PBEsol with spin–orbit coupling + Landauer transport gives the bcc W(110) / one sheet of graphene / bcc W(110) junction (listed from the bottom up, matched at 8:11:8 surface cells, strained by up to 2%, each crystal's close-packed rows turned from the last one's by 11° then 11°, taking the sheet's zigzag rows) (remark: the same calculation in r2SCAN missed its lab check on sharp joins of pure metals; an idealized interface; a layer is distorted or partly rebuilt) a RA of 3.00 fΩ m², a mean electron reflectivity of 69.5 % and a Landauer conductance per unit cross-sectional area of 0.2320 ×10¹⁵ S/m².
r2SCAN-D4/SMD//B3LYP-D4 gives the aqueous cleavage of the Si-O bond of SiH3-OH by HF2⁻ (3 further explicit waters, etchant at 1 mol/L, associative path) (remark: this method missed its lab check; the change with temperature is unreliable) a log10 k (Eyring, per bond, k in s⁻¹, 80 °C, 1 M etchant) of 4.5.
RPBE predicts that Ti at the Σ9 (114)[1-10] symmetric tilt grain boundary in fcc Cu (one solute atom per 1.08 nm²) (remark: only its sign in r2SCAN was checked against measurements) has a ΔW_sep per solute atom (Rice-Wang), as-cleaved solute site, negative for embrittlement of 0.45 eV.
rev-vdW-DF2 gives BH2OC(CH3)(CHC(CH3)(O)) adsorbed on the Ir(111) surface (remark: some starts fell apart, so it may be short-lived) a longest intra-adsorbate O-C bond length of 1.50 Å and a largest C-C bond length inside the adsorbate of 1.53 Å.
RPBE gives atomic O adsorbed on clean Ni(111) (surface coverage 1.20 /nm²) (remark: the same calculation in r2SCAN+rVV10 missed its lab check) an Ead (negative values indicate attraction to the surface) of -4.98 eV and an adsorption energy relative to ½ O2 of -2.08 eV.
PBEsol predicts that adsorbed Rh cluster of size n = 4 on Rh(111) (most stable configuration found, no reaction with the surface) (remark: the same calculation in r2SCAN+rVV10 missed its lab check; its magnetic state differs between methods) has a −E_form per atom of the adsorbed cluster, relative to isolated adatoms (positive = stable) of 0.67 eV, a detachment energy of one atom to an isolated adatom of 1.01 eV, a formation energy per metal atom (reference: bulk metal) of 1.05 eV, an Eb/n relative to isolated gas-phase atoms (positive = bound) of 5.63 eV and a dissociation energy into adsorbed 2-atom and 2-atom clusters of 1.31 eV.
LDA on r2SCAN+rVV10 geometries gives wurtzite AlN, 180° DW, (21-30) wall plane, V_N at the wall (kinked IDB* (one kink per 2½ cells) advancing by kink motion, +2% biaxial strain in the plane normal to the polar axis, defect charge +1, wall area per defect 82 Å²) (remark: not checked against measurements) an intrinsic domain-wall motion barrier (no defect) for the same wall area of 0.779 eV.
one-shot HSE06 on r2SCAN+rVV10 orbitals and geometries gives a substrate-free HfO2 film 6 cation layers thick, cut parallel to the (001) plane of the tetragonal P42/nmc crystal (indexed using lattice constants 3.6 × 3.6 × 5.2 Å, O-to-N exchange, 1 × (3 O out, 2 N in) per face per lateral cell of 25 Å²) (remark: not checked against measurements; the film left that phase as it relaxed, and what it became depends on the search; the k-mesh can miss a band edge) an ionization energy averaged over both surfaces of 7.63 eV, an E_vac − E_CBM averaged over both faces of 3.02 eV and a theoretical band gap Eg (counting any surface states) of 4.6 eV.
r2SCAN-D4//PBE0-D3(BJ) gives the gas-phase reaction AlH2(NEt2) → AlH2(NHEt) + C2H4 (remark: not checked against measurements) a reaction enthalpy at 298 K of 75.3 kJ/mol.
ωB97M-V/C-PCM//B3LYP-D4 gives the aqueous-phase hydrolysis of the Si-N linkage by water in the Si(NH2)3-NHSi(CH3)3 cluster representing SiCN (3 additional explicit water molecules, pure water, associative mechanism) (remark: this method missed its lab check) a Gibbs free energy of the third intermediate (adduct) relative to the separated reactants at 25 °C of 28.4 kJ/mol, a ΔG‡ of TS4 (Si–N bond scission) measured from the separated reactants at 25 °C of 34.8 kJ/mol and a G_rel of the product complex (25 °C, reference: infinitely separated reactants) of -19.0 kJ/mol.
transition-state theory on PBE0-D3(BJ) gives the gas-phase reaction TiCp2Me2 + SiH4 → TiCp2HMe + SiH3Me (remark: not checked against measurements) a log10 of the pseudo-first-order rate constant in s⁻¹ at 100 Pa of co-reactant and 200 °C of -10.6, a log10 of the pseudo-first-order rate constant in s⁻¹ at 100 Pa of co-reactant and 300 °C of -8.6 and a log10 of the pseudo-first-order rate constant in s⁻¹ at 100 Pa of co-reactant and 400 °C of -7.1.
optB88-vdW//rev-vdW-DF2 gives the reaction Ru(EtCp)2* → Ru(EtCp)* + (EtCp)* on Ru(0001) (remark: this method puts whole depositions too far uphill) an energy change of the surface reaction, each species adsorbed on its own of -2.22 eV.
CCSD(T)//ωB97X-D3(BJ) gives the gas-phase dissociative ionization e⁻ + GeH2(iBu) → GeH2 + iBu⁺ (rearranged) + 2 e⁻ (remark: not checked against measurements) a minimum energy thermochemically required for the reaction at 0 K of 8.67 eV.
PBEsol gives polar orthorhombic (Pca21) HfO2 with Gd on 6.25% of the cation sites and Ta on 6.25% of the cation sites (stress-free, one quasi-random Hf28Gd2Ta2O64 cell, uniform polarization reversal through the tetragonal structure) (remark: not checked against measurements) an energy barrier to polarisation reversal, ΔEb of 62.4 meV per formula unit, a total energy change on polarization reversal with the dopant configuration frozen of -3.9 meV per formula unit and a half the switched polarization along c of 53.7 μC/cm2.
PBE0-D3(BJ)//ωB97X-D3(BJ) gives dissociative electron capture by gaseous HfOF2 to give HfOF + F⁻ (remark: not checked against measurements) a minimum energy thermochemically required for the reaction at 0 K of 2.93 eV.
ωB97M-V/SMD//B3LYP-D4 predicts that the Al–O scission reaction between H3PO4 and a water-solvated aluminum silicate cluster (Al(OH)2(H2O)-OSi(OH)3) (3 additional explicit water molecules, 1 M etchant, pathway in which the metal first binds the incoming group) (remark: this method missed its lab check; the change with temperature is unreliable; the metal has fewer neighbors than in many solids, so may react far more easily than its film; the metal may hold too few waters; ωB97M-V's barriers on metals are below measured ones; forms with a further bridge, which can be much lower, were left out) has an overall free-energy barrier ΔG‡ (80 °C, largest climb from the reactants or any earlier minimum) of 42.9 kJ/mol, a log10 k (Eyring, per bond, k in s⁻¹, 80 °C, 1 M etchant) of 6.5, an overall free-energy barrier ΔG‡ (160 °C, largest climb from the reactants or any earlier minimum) of 44.7 kJ/mol and a log10 k (Eyring, per bond, k in s⁻¹, 160 °C, 1 M etchant) of 7.6.
ωB97M-V/SMD//B3LYP-D4 with no outer waters gives [As(HPO4)(OH)2]⁻(aq) (trigonal pyramidal, singlet, ligand bound by 1 phosphoryl O, protonated at phosphoryl O; ligand, in any protonation state: phosphate) a q_IAO(As) of 1.39 e, a HPO4 ligand group charge from intrinsic atomic orbital analysis of -1.47 e, a mean IAO partial charge on the OH ligands of -0.46 e and a most positive H atomic charge (IAO) of 0.413 e.
BEEF-vdW on rescaled rev-vdW-DF2 geometries predicts that Ru/Si-terminated RuSi(110) (CsCl structure) with one Si atom at a depth of 4.2 Å replaced by I (remark: the same calculation in rev-vdW-DF2 missed its lab check on pure metals) has a substitution energy of I for Si (I referenced to gas-phase HI minus ½ H2, Si to solid Si) of 5.29 eV.
PBE0-D4//rev-vdW-DF2 gives solid Sn(tBu)2(OAc)2 (4 formula units per primitive cell of the P21/c molecular crystal) (remark: the same calculation in rev-vdW-DF2 missed its lab check on differences between like compounds) a static sublimation energy without vibrational contributions of 98.0 kJ/mol, a sublimation enthalpy at 298 K, estimated as the static lattice energy magnitude minus 2RT of 93.1 kJ/mol and a D4 vdW part of the vibrationless sublimation energy of 102.1 kJ/mol.
rev-vdW-DF2//r2SCAN+rVV10 gives the reaction [C2H3O2]* + Hf(NMe2)4 → NMe2* + [C2H3O2]Hf(NMe2)3 (Hf(NMe2)4 = tetrakis(dimethylamido)hafnium) at a full inhibitor layer of acetic acid (bound by AcOH + OH* → C2H3O2* + H2O; 3.4 per nm²), less one molecule per cell, on amorphous SiO2 with 4.1 OH/nm² (surface cell area 1.45 nm²) (remark: not checked against measurements; an unconfirmed saddle; one patch of a glass that a learned potential made; the slab has a lower form) an energy of the transition state with respect to the separated reactants of -0.39 eV and an activation barrier from the adsorbed state of 0.39 eV.
B3LYP-D4/C-PCM predicts that the first intermediate in the aqueous oxidation of the Si-Sb bond of SiH2(OH)-SbH2 (a cluster model of antimony-doped silicon) by peracetic acid (3 further explicit waters, etchant at 1 mol/L, multistep oxidation; at this point: with the bond whole after the oxidant has split) has a Si–Sb distance to the leaving group of 2.631 Å.
r²SCAN gives a free-standing 0.73 nm thick (111) film of molybdenum (space group Im-3m) (thickness: 8 atomic layers, top-side adsorbate: ordered Cl at 5.8 atoms/nm², temperature: 300 K, transport direction: [1-21]) (remark: not checked against measurements) a width-normalised Sharvin conductance GSh/W of 5.58 G₀/nm, a specific ballistic conductance Gb/A of 0.594 ×10¹⁵ S/m², a (G_bal/A)/(G_bal/A)_bulk of 0.498, a fraction of bulk conductivity at the same constant scattering time of 0.152 and a ballistic conductance relative to the clean film along the same crystal direction of 0.769.
DD-r2SCAN predicts that the O vacancy in sinoite (disilicon dinitride oxide) (total spin moment of 1 μB in the -1 charge state and 0 μB in the -2 charge state) (remark: a lower electronic state was found; such values missed their lab check) has an E_abs for electron photoemission to the conduction band from q = -2 (vertical) of 2.49 eV and an Eem^vert (h⁺ capture, initial q = -2) of 5.56 eV.
RPBE on rescaled r2SCAN geometries predicts that a free-standing 0.63 nm thick (110) film of rhodium aluminide (space group Pm-3m) (3 layers of atoms, upper face decorated with ordered nitrogen adatoms at an areal density of 8 nm⁻²) (remark: functionals differ widely on its moments) has a highest atom-resolved magnetic moment of 0.00 Bohr magnetons.